DFT results

Compound	Space group	System	Method	Remark	Result
MgZn7Se8	F-43m	Pb on Mg's site, an ordered alloy	r²SCAN with HSE06 band edges	spin-orbit coupling matters here, and is left out; the host's gap may be too narrow	(2+/+) double donor level above the valence band 0.52 eV; (2+/+) double donor level below the conduction band 1.97 eV; (+/0) donor level above the valence band 1.17 eV; (+/0) donor level below the conduction band 1.33 eV
Si(100)-(2×1):H with one H on each dimer atom	-	etch step (*Si)2SiBr2 + Br(g) → (*Si)SiBr3 + *Si• (Br• breaking the Si-Si back bond; once the site has reacted with 1 HBr), cell area 1.18 nm²	RPBE//r²SCAN+rVV10	r2SCAN+rVV10 missed its lab check on barriers; a barrierless path may exist; a structure isn't fully relaxed; its electronic state is in doubt; semilocal DFT tends to lower or remove radicals' barriers; the path was followed in a higher electronic state; without the halogen atom's spin-orbit coupling	ETS − E_separated reactants -0.62 eV
GaN (10-10) surface, NH2:Ga = 1:1 and H:N = 1:1 in the top layer, NH2 on Ga and H on N	-	reaction N-H* + Ga(NMe2)3 → N-Ga(NMe2)2* + HNMe2 (first ligand exchange), surface supercell of 0.99 nm²	rev-vdW-DF2//r²SCAN+rVV10	r2SCAN+rVV10 missed its lab check on barriers	activation energy from the adsorbed state 0.75 eV; ETS − E(separated reactants) -0.33 eV; ΔE‡_rev (adsorbed products) 0.25 eV
gas-phase conversion of In(NH2)2F to In(NH2)3 via protonolysis by NH3 with release of HF	-	-	collision-limit rate theory on ωB97M-V//ωB97X-D3(BJ)	this method missed its lab check on rates; no saddle was found, and the real rate may be far lower	upper limit to log₁₀ k at 100 °C (high-pressure limit, k in cm³ molecule⁻¹ s⁻¹) -18.5; upper limit to log₁₀ k at 200 °C (high-pressure limit, k in cm³ molecule⁻¹ s⁻¹) -16.5; upper limit to log₁₀ k at 300 °C (high-pressure limit, k in cm³ molecule⁻¹ s⁻¹) -15.2; upper limit to log₁₀ k at 400 °C (high-pressure limit, k in cm³ molecule⁻¹ s⁻¹) -14.3
vapor-phase ligand metathesis of RuF5 with TiCl4 giving RuClF4 and TiCl3F	-	-	ωB97M-V//ωB97X-D3(BJ)	not checked against measurements	ΔrH(298 K) -87.1 kJ mol⁻¹; ΔG_rxn (100 °C, 1 bar) -90.8 kJ mol⁻¹; ΔG_rxn (200 °C, 1 bar) -92.0 kJ mol⁻¹; ΔG_rxn (300 °C, 1 bar) -93.2 kJ mol⁻¹; ΔG_rxn (400 °C, 1 bar) -94.4 kJ mol⁻¹
reaction HCl* → Cl* + H* on Ru/Si-terminated CsCl-type RuSi(110) precovered with 6.2 P per nm²	-	A = 0.97 nm²	harmonic transition-state theory on optB88-vdW//rev-vdW-DF2	the same calculation in rev-vdW-DF2 missed its lab check on clean surfaces' barriers	log10 of the forward rate coefficient in s⁻¹ at 200 °C 9.6; log10 of the forward rate coefficient in s⁻¹ at 300 °C 9.9; log10 of the forward rate coefficient in s⁻¹ at 400 °C 10.1; log10 γ at 300 °C, γ = reaction probability per gas-surface collision -1.8
Pb-doped BaTiO3 perovskite (1 Pb replacing Ba per 8 f.u.)	-	unstressed R3m structure	r²SCAN+rVV10	not checked against measurements	maximum displacement of oxygen atoms from their ideal sites 0.04 Å
solid Ca(C12H26O6)(hfac)2 (C12H26O6 has SMILES COCCOCCOCCOCCOCCOC)	-	molecular crystal, space group C2/c, 4 formula units per primitive cell, hypothetical packing copied from the Ba analogue	rev-vdW-DF2	-	density ρ 1.640 g/cm3; unit-cell length along the unique axis 14.256 Å
copper dialuminide (CuAl2)	I4/mcm, tetragonal	germanium atoms randomly occupying aluminum lattice sites, mean over directions with stationary atoms, defect-to-lattice-site ratio 2.9:100, or 4% of the aluminum positions	r²SCAN + Kubo-Greenwood on PBEsol geometries	-	residual resistivity ρ0 5.3 uOhm cm; ratio of residual resistivity ρ0 to defect content 1.9 μΩ cm per % of sites
reaction Ir(MeCp)(cod)* → Ir(cod)* + (MeCp)* on Ir(111) precovered with 5.6 NH per nm²	-	1.61 nm² cell, cod: 1,5-cyclooctadiene	r²SCAN+rVV10//rev-vdW-DF2	the same calculation in rev-vdW-DF2 missed its lab check on clean surfaces' barriers; the layer has a lower arrangement that the search missed; the search may have missed a lower arrangement of the layer; DFT didn't follow the whole path	activation energy from the adsorbed reactant 1.91 eV; saddle-point energy with respect to the gaseous reactant 0.57 eV
one Hf atom on a free-standing graphene membrane with a F-terminated nanopore made by removing one six-membered ring, with 6 rim atoms bearing one F each	-	-	rev-vdW-DF2 on r²SCAN+rVV10 geometries	the same calculation in r2SCAN+rVV10 missed its lab check; a lower state that displaces an atom of the sheet isn't counted	E_bind at the most favourable binding site, free-atom reference, positive when bound 1.97 eV; energy relative to an adatom on the pristine sheet at its deepest site -0.35 eV
SiH3(NMe2) adsorbed on GaAs(100)-(2×2), ending in As-S pairs	-	molecular adsorption, coverage 0.78 nm⁻²	rev-vdW-DF2//r²SCAN+rVV10	not checked against measurements	ΔE_ads (negative means binding) -0.52 eV